Q: What does Stillinger-Weber (force field) give for ordered CdSe0.5S0.5 (Cmmm)?
A: The mixing enthalpy with respect to P42/mnm CdS and P42/mnm CdSe is 2.794 meV/atom.